compound; symmetry; system; theory; remark; result
AuY; No. 194; -; LDA; doubtful; mean Fermi velocity 4.820 10⁵ m/s
PdZr; No. 129; -; HSE06; doubtful; mean Fermi velocity 3.189 10⁵ m/s
SnAlAg₂; No. 123; -; HISS; doubtful; mean Fermi velocity 12.51 10⁵ m/s
CdGa; P-6m2; on the lattice of MgGa; r²SCAN; doubtful; mean Fermi velocity 13.40 10⁵ m/s
Au₂YBa; No. 123; -; r²SCAN; -; "mean Fermi velocity 4.711 10⁵ m/s; Drude plasma energy (mean over directions) 4.481 eV; Drude plasma energy (in the basal plane) 4.517 eV; Drude plasma energy (along c) 4.409 eV; resistivity times mean free path, ρλ (mean over directions) 13.12 10⁻¹⁶ Ω m²; resistivity times mean free path, ρλ (in the basal plane) 12.87 10⁻¹⁶ Ω m²"
Pt₃V; No. 221; +1% uniaxial strain along [111]; r²SCAN; doubtful; mean Fermi velocity 2.934 10⁵ m/s
ZnLi₃; No. 123; -; PBEsol; doubtful; mean Fermi velocity 6.090 10⁵ m/s
AgSb; No. 141; -; LDA; doubtful; mean Fermi velocity 8.210 10⁵ m/s
InCuY₂; No. 123; -; HSE06; doubtful; mean Fermi velocity 5.507 10⁵ m/s
ZnRuZr₂; No. 123; -; AM05; doubtful; mean Fermi velocity 3.482 10⁵ m/s
L10 CuAu; No. 123; -2.4% uniaxial strain along [001]; optB88-vdW; doubtful; mean Fermi velocity 9.434 10⁵ m/s
ordered LuTe₀.₅S₀.₅; No. 160; -; LDA; -; mean Fermi velocity 3.258 10⁵ m/s
ZnHg₂; No. 164; -; WC; doubtful; mean Fermi velocity 11.96 10⁵ m/s
NiRhY₂; No. 123; -; r²SCAN; -; "mean Fermi velocity 5.162 10⁵ m/s; shear modulus (Hill average) 37.04 GPa; Young's modulus (Hill average) 99.02 GPa; elastic constant C11 151.1 GPa; elastic constant C12 76.75 GPa; elastic constant C13 73.55 GPa"
CoPd3; Pm-3m; -; MVS; doubtful; mean Fermi velocity 2.213 10⁵ m/s
SnGa; No. 187; -; PBEsol+D3(BJ); doubtful; mean Fermi velocity 13.47 10⁵ m/s